C6H12AgN2O8 (P-1, triclinic) (+2.4% (001) biaxial strain, out-of-plane dimension fixed) was studied in HSE06+D3(BJ), where its electronic density of states near the Fermi level (within about 0.4 eV) equals 0.096 states/eV per atom.
Ru2CuAl6 (C2/m, monoclinic) (+2.4% [100] uniaxial strain) was studied in LDA, where its electronic density of states near the Fermi level (within about 0.2 eV) equals 0.218 states/eV per atom.
Sr2CdZnO2S2 (P3m1, trigonal) was studied in r2SCAN+rVV10, where its stiffness matrix element C13 equals 50.13 GPa, its stiffness matrix element C33 equals 93.13 GPa, its stiffness matrix element C44 equals 32.22 GPa, its VRH Poisson's ratio equals 0.312, its longitudinal wave speed c_L in a polycrystal equals 4.867 km/s and its isotropic aggregate V_S equals 2.543 km/s.
TaRu (P4/mmm) (-0.75% uniaxial strain along [001]) was studied in PBEsol, where its reflectance (589 nm) equals 52.10 %, its n at 589 nm equals 4.194, its extinction coefficient at 589 nm equals 2.836, its n at 193 nm equals 1.335 and its extinction coefficient at 193 nm equals 3.213.